First-principles data

| formula | space group | system | method | remark | result |
|---|---|---|---|---|---|
| polar Pca2₁ Hf$_{0.5}$Zr$_{0.5}$O$_{2}$ containing Lu on 6.25% of cation sites together with compensating O-site vacancies on 1.56% of O sites | - | (001) film at -2% biaxial strain, one quasi-random Hf15Zr15Lu2O63 cell, single domain, axis 1 the long one and 3 along the polarization as counted from fluorite | r2SCAN+rVV10 | not checked against measurements | effective thin-film piezoelectric coefficient d$_{33}$,f (substrate-clamped, along the surface normal) -1.92 pm/V |
| the gas-phase reaction Zr(OtBu)4 + NH3 → Zr(NH2)(OtBu)3 + tBuOH | - | - | ωB97M(2)//PBE0-D3(BJ) | not checked against measurements | enthalpy change of the reaction at 298 K 86.3 kJ/mol |
| a-SiO$_{2}$ (4.1 OH/nm²) | - | O atom (in H2HfO2; bonded to H and Hf; one of 2 alike) of the adsorbed product of the step O-H* + O-Hf(OH)3* → (O)2Hf(OH)2* + H2O (earlier: HfCl4 binds at O-H and loses Cl as HCl, then H2O replaces the grafted group's Cl with OH, releasing HCl (three times)), coverage 0.69 per nm² | r2SCAN ΔSCF on r2SCAN+rVV10 geometries | not checked against measurements; one small patch, and a learned potential made the glass; the surface is metastable, as it has a lower form; the product may have lower forms | ΔBE(O 1s) vs. gas-phase H$_{2}$O (reference O bonded to 2 H) -1.94 eV; initial-state contribution to the O 1s core-level shift relative to O bonded to 2 H in gas-phase H$_{2}$O 0.46 eV; final-state relaxation contribution to the O 1s chemical shift from oxygen bonded to 2 hydrogen atoms in the free H$_{2}$O molecule -2.40 eV |
| diamond cubic Si | Fd-3m | vacancy of Si, net spin 0 μB at charge 0 and 1 μB at charge -1 | DFT-r2SCAN | the spin is unsure; such energies were too low in their lab check | vertical PL energy, conduction band electron captured by the defect at q = 0 0.10 eV; vertical photoionization energy for electron emission from charge state -1 0.35 eV; vertical emission energy for radiative capture of a hole by the defect in charge state -1 0.42 eV; vertical photoionization energy for hole emission from charge state 0 0.67 eV |
| indium arsenide | F$\bar{4}$3m | Ga_In at the (111) intrinsic stacking fault, charge 0 | HSE06 on r2SCAN geometries (VASP) | not checked against measurements | ΔE$_{seg}$ (site adjacent to the fault plane, nearest position, negative = segregation favored) 0.017 eV; segregation energy at the lowest-energy site near the fault (negative = bound) 0.002 eV |
| hydroxylated m-ZrO$_{2}$($\bar{1}$11) with 4.5 × 10¹⁴ bridging OH/cm² | - | Hf(NO3)4 adsorbed, 1.33 nm² cell | r2SCAN+rVV10 | includes a rearrangement of the surface; the adsorbed molecule has a nearly broken bond | shortest distance from the molecule's Hf to the surface's O 2.09 Å; shortest distance from the molecule's O to the surface's Zr 2.30 Å; shortest distance from the molecule's O to the surface's H 1.79 Å; relative lengthening of the molecule's most elongated Hf-O bond upon adsorption 63 %; net Bader charge on the adsorbed molecule -0.28 e |
| HfO$_{2}$/SiO$_{2}$ on strained Si$_{0.75}$Ge$_{0.25}$(001) with the in-plane lattice constant of Si | - | Ge atom (bonded to 4 Si at 2.36 to 2.42 Å; 1.7 Å into the Si0.75Ge0.25 from the Si0.75Ge0.25/SiO2 interface at the channel's lower face) in a stack | HSE06 ΔSCF | atoms' shifts narrowly missed their lab check; one small model of the interface; the alloy is an ordered stand-in | Ge 2p chemical shift from the average binding energy in the bulk-like region of the Si$_{0.75}$Ge$_{0.25}$ 0.02 eV |
| polar orthorhombic (Pca21) Hf0.5Zr0.5O2 with Er on 12.5% of the cation sites and compensating vacancies on 3.12% of the O sites | - | stress-free, one quasi-random Hf14Zr14Er4O62 cell | r2SCAN+rVV10 | - | V per cation 34.13 Å^3; mean anion polar displacement (fluorite reference) 0.236 Å |
| one Ni atom on free-standing monolayer 1H-WS2 with O in place of one S of the upper face | - | at the transition state for passing through | r2SCAN+rVV10 | - | z coordinate relative to the sheet's mid-plane -0.02 Å; q$_{Bader}$(Ni) 0.17 e; Hirshfeld magnetic moment of Ni 0.00 μ_B; total spin magnetic moment 0 μ_B; d$_{min}$(Ni–W) 2.17 Å; d$_{min}$(Ni–S) 2.38 Å |
| CO$_{2}$* → CO* + O* on Mo(321) | - | - | rev-vdW-DF2 | this method missed its lab check | energy barrier for the surface reaction from the adsorbed initial state 0.42 eV; transition-state energy referenced to the vapor-phase reactant -1.66 eV |
| He/V_C-graphene (one He atom, single vacancy, free-standing sheet) | - | - | RPBE-D3(0) on r2SCAN+rVV10 geometries | r2SCAN+rVV10 missed its lab check on the few such cases measured; partly strain, at r2SCAN+rVV10's lattice constant | permeation TS energy (gas-phase reference) 3.57 eV |
| hydroxylated monoclinic HfO$_{2}$ ($\bar{1}$11) facet with 2.3 terminal OH and 2.3 μ-OH groups per nm² | - | Sn atom (in C8H25N4Sn; bonded to 4 N, and to 2 O of the surface) of reacted Sn(NMe2)4 (turned into C8H25N4Sn (with H from the slab, on Hf and O)), coverage 0.76 per nm² | PBEsol ΔSCF on r2SCAN+rVV10 geometries | its lab check passed, but had no case like this; its calibration, in a metal, may not carry over; other products may be lower | tin 3d5/2 ionisation energy referred to the adsorbate-free surface's vacuum level after calibration against a single measured line 491.65 eV |
| free-standing h-BN monolayer with an Cr adatom | - | - | rev-vdW-DF2 | not checked against measurements | binding energy of the free neutral atom to the sheet (positive if bound) 0.25 eV |
| reaction Cu(hfac)(vtms)* → Cu(CF3C(O)CC(CF3)O)(vtms)* + H* on Al-terminated θ-CuAl2(001) precovered with 15.9 Al per nm² | - | 1.83 nm² cell, hfac: hexafluoroacetylacetonate, vtms: vinyltrimethylsilane, SiC5H12 | rev-vdW-DF2 | this method missed its lab check on clean surfaces' barriers; the barrier may be far too high, as the path may not begin at the reactant's lowest pose; the clean surface was searched harder than the layer | transition-state destabilization relative to the clean surface, both energies referenced to the gas (positive = less stable) 1.34 eV |
| monoclinic (P21/c) Hf0.5Zr0.5O2 with Y on 12.5% of the cation sites and compensating vacancies on 3.12% of the O sites | - | clamped to the polar phase's (001) plane at -2% biaxial strain, in its own lowest orientation, one quasi-random Hf14Zr14Y4O62 cell | HSE06 on r2SCAN+rVV10 geometries | not checked against measurements | calculated energy band gap (counting any defect levels) 5.23 eV |
| an interstitial O2 molecule in amorphous In-Ga-Zn oxide (In:Ga:Zn = 5:1:6) | - | at a site beside a void where it rests at charge 0 as a triplet O2 molecule, with O bonded to no metal, and O bonded to In at 2.60 Å | DFT-r2SCAN | a learned potential made the glass; not checked against measurements, and a related check on crystals missed; one site in one model | (0/1−) defect level below the bottom of the conduction band 0.41 eV |
| gas-phase dissociative electron attachment e⁻ + MgEtCl → MgCl⁻ + C2H5 | - | - | CCSD(T)//ωB97X-D3(BJ) | not checked against measurements | 0 K thermochemical limit for the reaction 0.86 eV |
| free-standing Hf$_{0.5}$Zr$_{0.5}$O$_{2}$ slab (parent phase: polar orthorhombic Pca21, orientation: (001), cation layers: 6) | - | polar axis c, Hf and Zr in alternate planes, 1×2 cell, with 2 × (OH⁻ added on the positive face and H⁺ added on the negative face), doped with 2 Gd for Hf and 1 O vacancy per 53 Å² cell, dopants in the outermost cation layer at the polarization's negative face | r2SCAN+rVV10 | not checked against measurements; sensitive to the arrangement of H | change in the vacuum level difference across the slab relative to the undoped slab (positively polarised face minus negatively polarised face) -0.44 eV |
| benzaldehyde adsorbed on bare Ru(0001) | - | coverage 0.99 per nm², intact | r2SCAN+rVV10 | - | distortion energy of the surface on adsorption 0.27 eV; E(adsorbate in adsorbed geometry) − E(relaxed free adsorbate) 1.88 eV; interaction energy between the distorted adsorbate and distorted surface -5.97 eV; nonlocal dispersion component of E$_{ads}$ -0.93 eV |
| amorphous ternary oxide containing indium and gallium in a mole ratio of 3 to 1 | - | In atom (bonded to 5 O; 3.77 Å from the defect) at an O vacancy holding one H (charge -1; as H on metal; the missing O was bonded to 3 In and 1 Ga; nearest metals Ga at 1.6 Å, In at 2.3 Å, In at 2.6 Å, In at 3.0 Å and In at 3.6 Å) | DFT-r2SCAN | not checked against measurements; a learned potential made the glass; it may ionize in a larger cell; metals trap two of the electrons, and in HSE06 such forms are almost never as stable as charge +1; without the cell's charged background, about 0.2 eV higher per unit of positive charge; with the core hole its sign may differ | In 1s binding energy shift in the initial-state approximation, relative to the In mean in the pristine film -0.19 eV; defect-induced initial-state shift in the In 1s binding energy of the same atom -0.10 eV |
| the gas-phase dissociative ionization e⁻ + WO3 → WO2⁺ + O + 2 e⁻ | - | - | ωB97M-V//ωB97X-D3(BJ) | not checked against measurements | 0 K thermochemical limit for the reaction 14.83 eV |
| Al/Rh-terminated RhAl(110) with adsorbed RhCl2 | - | - | rev-vdW-DF2 | - | q$_{Bader}$(ads) -1.47 e; adsorption-induced work function shift Δφ for a surface area of 1.01 nm² per adsorbate 0.32 eV; largest harmonic frequency of the adsorbed species 305 1/cm |
| alpha-alumina | R$\bar{3}$c | F–H defect pair ($\mathrm{F_{O}}$–$\mathrm{H_{i}}$), charge -2, C1 symmetry, atom: the defect's F, with 2 Al as neighbours | DFT-r2SCAN | - | largest principal self-force constant with all other atoms frozen 26.3 eV/Å²; on-site force constant along the intermediate principal axis (all other atoms fixed) 12.0 eV/Å²; smallest eigenvalue of the on-site force-constant matrix with all other atoms held fixed 8.48 eV/Å² |
| the gas-phase reaction Zr(vinyl)Cl3 → ZrCl3 + vinyl | - | - | ωB97M-V//PBE0-D3(BJ) | not checked against measurements | BDE at 298 K 329.5 kJ/mol; reaction free energy at 298 K and 1 bar 280 kJ/mol; reaction free energy at 500 K and 1 bar 247 kJ/mol; reaction free energy at 700 K and 1 bar 214 kJ/mol |
| polar orthorhombic (Pca21) Hf0.5Zr0.5O2 with Y on 3.12% of the cation sites, Sc on 3.12% of the cation sites and compensating vacancies on 1.56% of the O sites | - | stress-free, one quasi-random Hf15Zr15YScO63 cell, uniform polarization reversal with oxygen crossing the cation planes, through Pbcm | r2SCAN+rVV10 | this method missed its lab check; real films switch at far lower fields | theoretical intrinsic coercivity from the steepest slope of the polarization-reversal path, forward 17.0 MV/cm; intrinsic coercive field from max. dE/dP along the path, backward switching 16.1 MV/cm |
| substitutional N_O defect at the (100) 180° domain wall of Pca2_1 HfO$_{2}$ | - | with the tetragonal pattern reversed and the polar layers in register, charge -1, defect at (0.25, 0.25, 0.25) of the non-polar parent's cell, 4-fold O site, one defect per 51 Å² of wall | PBEsol on r2SCAN+rVV10 geometries | not checked against measurements; uncorrected for its images' field, which can attract the wall | binding energy of the defect to the domain wall, positive for attraction -0.006 eV; abs(ΔE) between the two domains 0.002 eV |
| β-silicon nitride | P6$_{3}$/m | H–H defect pair ($\mathrm{H_{i}}$–$\mathrm{H_{i}}$), in its lowest form at each charge | DD-r2SCAN | the pair may not be bound; not checked against measurements | trace of the relaxation volume tensor for q = -2, E$_{F}$ at the VBM 7.9 Å^3; V$_{rel}$ (q = -2, E$_{F}$ = CBM) 3.4 Å^3; dE_f/dε_∥ ((001) biaxial strain, tension positive, charge state -2, E$_{F}$ = E$_{VBM}$) -308 meV/%; dE_f/dε for uniaxial stress ∥ [100] (ε > 0 in tension, q = -2, E$_{F}$ = E$_{VBM}$, min. over orientations) -110 meV/%; strain coefficient of the formation energy (tension positive) for uniaxial loading along [100] with free lateral relaxation, most positive over orientations, charge -2, Fermi level at E$_{V}$ -49 meV/% |
| O-vacancy defect in an a-Ga-Zn-O film composition of Ga:Zn = 1:2 (atomic) | - | 156-atom sample no. 4 | DFT-HSE06 | a learned potential made the glass; not checked against measurements | effective long-range hopping barrier with the deepest site as energy zero, charge +2 1.88 eV |
| Pt single atom + V_S(top) + V_S(bottom), nearest pair, in free-standing 1T-HfS$_{2}$ monolayer | - | where it lands | r2SCAN+rVV10 | - | q$_{Bader}$(Pt) -1.00 e; Hirshfeld magnetic moment of Pt 0.00 μ_B; total spin magnetic moment 0 μ_B; d$_{min}$(Pt–Hf) 2.61 Å |
| bilayer of WSSe (S-W-Se from the bottom) on WSSe (Se-W-S from the bottom) in AbA BaB stacking | - | sites lettered from the bottom, anions in capitals | rev-vdW-DF2 | not checked against measurements; sensitive to the choice of valence shells | distance from the top atomic plane of the lower layer to the bottom atomic plane of the upper layer 3.044 Å |
| carbon | Fd$\bar{3}$m | substitutional Re impurity ($\mathrm{Re_{C}}$), charge -1 | PBEsol (partly with r2SCAN force constants) + T-matrix | not checked against measurements; from a small supercell, whose images affect the defect strongly | resonance frequency for phonon scattering 4.7 THz |
| zinc blende GaN with Sr on 16.7% of the cation sites and Zr on 16.7% of the cation sites | - | stress-free, one quasi-random Ga32Sr8Zr8N48 cell | DFT (LDA) | not checked against measurements | lattice parameter a 4.691 Å |